Calculated properties

With ωB97M-V//ωB97X-D3(BJ), we obtain for the gas-phase DEA reaction InHI + e⁻ → InH⁻ + I (remark: not checked against measurements) a thermochemical threshold energy at 0 K of 1.28 eV.
Calculations on the dissociative attachment process e + TaCl₄(NH₂) → Cl⁻ + TaCl₃(NH₂) in the gas phase with PBE0-D3(BJ)//ωB97X-D3(BJ) (remark: not checked against measurements) yield a thermochemical threshold energy at 0 K of 0.38 eV.
With CCSD(T)//ωB97X-D3(BJ), we obtain for the gas-phase dissociative electron attachment e⁻ + AlCl2(NH2) → AlCl2 + NH2⁻ (remark: not checked against measurements) a thermochemical threshold energy at 0 K of 3.88 eV.
With ωB97M-V//ωB97X-D3(BJ), we obtain for the gas-phase dissociative ionization e⁻ + TiCl3(OSiH3) → TiCl2(OSiH3) + Cl⁺ + 2 e⁻ (remark: not checked against measurements) a thermochemical threshold energy at 0 K of 16.75 eV.
With ωB97M-V//ωB97X-D3(BJ), we obtain for the gas-phase dissociative ionization e⁻ + AlH2Ph → AlHPh + H⁺ + 2 e⁻ (remark: not checked against measurements) a thermochemical threshold energy at 0 K of 17.16 eV.
With r²SCAN-D4//ωB97X-D3(BJ), we obtain for the SnH(OH)₂⁺ + OH + 2e⁻ channel in electron ionization of gas-phase SnH(OH)₃ (remark: not checked against measurements) a thermochemical threshold energy at 0 K of 11.47 eV.
Calculations on the gas-phase DEA reaction CHFCl₂ + e⁻ → CFCl₂⁻ + H with PBE0-D3(BJ)//ωB97X-D3(BJ) (remark: not checked against measurements) yield a thermochemical threshold energy at 0 K of 2.09 eV.
Calculations on the Pt(CO)₂⁺ + CO + 2e⁻ channel in electron ionization of gas-phase Pt(CO)₃ with ωB97M-V//ωB97X-D3(BJ) (remark: not checked against measurements; far from the other functionals) yield a thermochemical threshold energy at 0 K of 9.62 eV.
Calculations on the gas-phase ion-pair formation e⁻ + AlBr3(thf) → AlBr2(thf)⁺ + Br⁻ + e⁻ (thf: tetrahydrofuran) with PBE0-D3(BJ)//ωB97X-D3(BJ) (remark: not checked against measurements) yield a thermochemical threshold energy at 0 K of 6.92 eV.
With PBE0-D3(BJ)//ωB97X-D3(BJ), we obtain for the dissociative attachment process e + TaF₄(OH) → F⁻ + TaF₃(OH) in the gas phase (remark: not checked against measurements) a thermochemical threshold energy at 0 K of 2.68 eV.
With PBE0-D3(BJ)//ωB97X-D3(BJ), we obtain for the ionizing collision of an electron with a free CoFCl molecule producing CoF + Cl⁺ + 2e (remark: not checked against measurements; a ground state's spin is unsure) a thermochemical threshold energy at 0 K of 17.34 eV.
With B2GP-PLYP-D3(BJ)//ωB97X-D3(BJ), we obtain for dissociative electron attachment to gas-phase BeS yielding S⁻ and Be (remark: not checked against measurements) a thermochemical threshold energy at 0 K of 1.26 eV.
With PBE0-D3(BJ)//ωB97X-D3(BJ), we obtain for the reaction SiH(SiH₃)₂(g) + e⁻ → Si(SiH₃)₂⁺(g) + H⁻(g) + e⁻ (remark: not checked against measurements) a thermochemical threshold energy at 0 K of 10.27 eV.
With PBE0-D3(BJ)//ωB97X-D3(BJ), we obtain for the gas-phase dissociative electron attachment e⁻ + AlMe(PH3) → Al(PH3)⁻ + CH3 (remark: not checked against measurements) a thermochemical threshold energy at 0 K of 2.10 eV.
Calculations on the gas-phase dissociative ionization e⁻ + GeMeBr → GeMe⁺ + Br + 2 e⁻ with CCSD(T)//ωB97X-D3(BJ) (remark: not checked against measurements) yield a thermochemical threshold energy at 0 K of 10.54 eV.
With PBE0-D3(BJ)//ωB97X-D3(BJ), we obtain for the gas-phase dissociative electron attachment e⁻ + Zn(CH2Ph)Cl → Zn(CH2Ph)⁻ + Cl (remark: not checked against measurements) a thermochemical threshold energy at 0 K of 3.19 eV.